When the band of the bend of CH bonded to two C and Hf (the 2nd highest in wavenumber of 6 such; one mode per cell) at the reacting site after the step O-H* + O-Hf(C5H5)(NMe2)2* → (O)2Hf(C5H5)(NMe2)* + HNMe2 (earlier: HfCp(NMe2)3 binds at O-H and loses NMe2 as HNMe2) on amorphous SiO2 with 4.1 OH per nm² (1.5 nm² cell) is calculated with GGA-PBEsol (remark: not checked against measurements; one small patch, and a learned potential made the glass; the product may have lower forms; rough, from few k-points), the infrared intensity (per cell, summed over both in-plane directions) is 0.0 km/mol. When the band of the bend of SiH bonded to Ru and three Si (the lower in wavenumber of 2 such; one mode per cell) at the reacting site after the step Si-H* + RuCp2 → Si-Ru(C5H5)* + CpH on Si(100)-(2×1), with one H on each dimer atom (1.2 nm² cell) is calculated with rev-vdW-DF2 (remark: not checked against measurements; the product may have lower forms), the infrared intensity (per cell, field normal to the surface) is 0.8 km/mol.